First-principles data

ScHfTa2C4 [P2/m] by DFT-r2SCAN → L* value 69, CIE 1976 a* coordinate -2, b* coordinate in CIELAB colour space -1, colour coordinate C* (CIELAB) 3
tetragonal Zr₂Ni₂AlSb [I4̄2d] by DFT-r2SCAN → electron effective mass in the ab plane 0.68 m_e, effective electron mass in the c direction 0.74 m_e
orthorhombic RbLuCoO₃ [Cmcm] by r2SCAN+U → hole effective mass along c 1.6 m_e, effective hole mass parallel to a 1.7 m_e
Tl4Sc3NpSe8 [R-3m] by r2SCAN+rVV10 → energy offset ΔE to the next same-spin valence band 0.00 eV
CmPd3 [Pm-3m] by DFT-r2SCAN → bulk elastic modulus 134 GPa
tetragonal BaCa₂Ti₂H₁₄ [I4/mmm] by DFT-r2SCAN → conduction-band density-of-states effective mass 1.1 m_e, N_c at 300 K 3e+19 cm⁻³, gap to the next-higher conduction band 1.26 eV, effective mass of holes 1.5 m_e, hole density-of-states effective mass 3.3 m_e, effective DOS N_v (T = 300 K) 1.5e+20 cm⁻³
CaBi [P4/mmm] by r2SCAN+rVV10 → ε′(633 nm) -0.85, imaginary part of the dielectric function at 633 nm 5.0
monoclinic CdMnO₂Cl [P2₁/m] by r2SCAN+U → electric field gradient V_zz at Cd -8.70 ×10²¹ V/m², Cd-site field-gradient asymmetry parameter 0.64, electric field gradient V_zz at Mn 5.83 ×10²¹ V/m², Mn-site field-gradient asymmetry parameter 0.49, abs(C_Q) for Mn 46.5 MHz, highest zero-field quadrupole resonance frequency of the Mn nuclei 13.4 MHz
tetragonal TiNbMnRh [P4mm] by DFT-r2SCAN → electric field gradient V_zz at Rh 1.28 ×10²¹ V/m², Rh-site field-gradient asymmetry parameter 0.00
cubic LaRuP [P2₁3] by DFT-r2SCAN → electric field gradient V_zz at La 0.41 ×10²¹ V/m², La-site field-gradient asymmetry parameter 0.00, abs(C_Q) for La 2.06 MHz, highest zero-field quadrupole resonance frequency of the La nuclei 0.441 MHz, electric field gradient V_zz at Ru 10.7 ×10²¹ V/m², Ru-site field-gradient asymmetry parameter 0.00
monoclinic Ba₂Ag₂Al₃ [C2/m] by DFT-r2SCAN → cell volume per atom 29 Å³/atom
monoclinic BaHfH₆ [P2/c] by DFT-HSE06 → calculated minimum direct band gap 3.78 eV, calculated band-gap energy (incl. SOC) 3.60 eV, calculated smallest direct gap including spin–orbit coupling (SOC) 3.77 eV
trigonal CsCuIF [P3m1] by r2SCAN+rVV10 → E_hull 103 meV atom⁻¹, cohesive energy (E_coh) 3.35 eV per atom, density ρ 5.02 g cm⁻³, ΔH_f (incl. SOC) -1.527 eV per atom
monoclinic BiFePaO₅ [C2/c] by r2SCAN+U shifted to the HSE06 gap → static index of refraction (electronic only) 2.34, ion-clamped dielectric constant 5.47, refractive index n (λ = 589 nm) 2.48, long-wavelength Δn 0.229, birefringence at a wavelength of 589 nm 0.289, photon energy at which the direct absorption coefficient reaches 1 μm⁻¹ 2.53 eV
ZnGa2Cl6 [C2/c] by r2SCAN+rVV10 → average QTAIM atomic volume of Zn 12.3 Å³, average QTAIM atomic volume of Ga 15.3 Å³, average QTAIM atomic volume of Cl 31.4 Å³
hexagonal BaNi₉P₅ [P6₃/mmc] by DFT-r2SCAN → ε″ (interband, 0.5 eV) 52, ε″ (interband, 0.75 eV) 31, ε″ (interband, 1 eV) 23, ε″ (interband, 1.25 eV) 20, ε″ (interband, 1.5 eV) 23, ε″ (interband, 2 eV) 20